Calculated properties

With PBEsol ΔSCF on r2SCAN+rVV10 geometries, we obtain for an O atom (in ClMoO2; bonded to Mo) of the adsorbed product of the step N-H* + MoO2Cl2 → N-MoO2Cl* + HCl on monoclinic HfO2(001) after amination, with bridge-bonded NH2 at 3.8 nm⁻² and bridge-bonded OH at 3.8 nm⁻² (θ = 0.95 nm⁻²) (remark: not checked against measurements; the surface is metastable, as it has a lower form; the product may have lower forms) an O 1s core-level shift with respect to Mo-bound O in gaseous MoO2Cl2 of -3.28 eV.
With harmonic transition-state theory on rev-vdW-DF2, we obtain for the dissociation of adsorbed CH2CH2I into adsorbed CH2CHI and H on Ni(111) (remark: this method missed its lab check on barriers; the path may rise further; only an estimate, as no saddle converged; a reactant or product has no intact minimum; further bonds break past the saddle) a log10 k_f(200 °C) in s⁻¹ of 11.8, a log10 k_f(300 °C) in s⁻¹ of 11.9 and a log10 k_f(400 °C) in s⁻¹ of 12.0.
With r2SCAN+rVV10, we obtain for a Pca2_1 ZrO2 (010) slab in vacuum (4 cation layers) (polar c axis, bare surfaces) (remark: not checked against measurements; the k-mesh can miss a band edge) an E_vac − E_VBM averaged over both surfaces of 7.39 eV, an electron affinity averaged over both surfaces of 3.28 eV and a calculated energy gap (counting any surface states) of 4.11 eV.
Calculations on 4H-SiC (P63mc) doped with arsenic to 1.0×10²¹ cm⁻³ (2.08% of the silicon sites) (periodic array of neutral dopants, site beside 4 C (quasi-cubic), at the undoped r2SCAN lattice, site symmetry 3m) with r2SCAN (remark: not checked against measurements; another form is close in energy, and other methods may prefer it) yield a lattice strain Δc/c₀ at zero stress of 0.106 %, a fractional change in lattice spacing normal to c if the supercell were relaxed of 0.092 %, a lattice strain Δa/a_0 normalised by the number of dopant atoms per unit volume of 0.96 Å3 and a calculated band gap change due to dopant-induced lattice strain alone of -0.001 eV.
With scalar-relativistic CCSD(T), we obtain for a single gas-phase pair of neutral Al and Ti atoms (lowest-energy state found, zero impact parameter, as a function of c.m. collision energy) (remark: not checked against measurements; less sure, as one determinant describes the pair poorly) a minimum interatomic separation R_min in a collision at 30 eV of 1.197 Å.
With scalar-relativistic r2SCAN, we obtain for a single gas-phase pair of neutral He and Au atoms (lowest of the calculated electronic states) an energy spacing of the two most stable electronic configurations identified at an interatomic distance of 0.1 Å of 0.22 eV, an energy spacing of the two most stable electronic configurations identified at an interatomic distance of 0.125 Å of 0.26 eV, an energy spacing of the two most stable electronic configurations identified at an interatomic distance of 0.15 Å of 0.32 eV, an energy spacing of the two most stable electronic configurations identified at an interatomic distance of 0.2 Å of 0.38 eV, an energy spacing of the two most stable electronic configurations identified at an interatomic distance of 0.25 Å of 0.44 eV and an energy spacing of the two most stable electronic configurations identified at an interatomic distance of 0.3 Å of 0.56 eV.
With RPBE//rev-vdW-DF2, we obtain for Al(CH3)3 on Al/Sc-terminated Al3Sc(111) with preadsorbed acac (2.5 nm⁻²) (2.03 nm² cell, acac: acetylacetonate) (remark: the same calculation in rev-vdW-DF2 missed its lab check on clean surfaces; the layer rearranges into a higher form than its reference, and a lower one may exist; the clean surface's cell may differ in width) an adsorption energy penalty vs. the clean surface (positive = weaker binding) of 0.55 eV.
With r2SCAN + T-matrix and Boltzmann transport, we obtain for a Si_N center in cubic BN (q = +2, S = 3/2, without phonon–carrier scattering, n_def = 1×10²⁰ cm⁻³) (remark: this method missed its lab check on dopants that give free carriers; the defect's scattering is probably a little low; leaves out scattering by the defect's spin or reorientation) a k_L (T = 200 K) of 798 W/(m·K), a k_L (T = 400 K) of 317 W/(m·K) and a k_L (T = 600 K) of 250 W/(m·K).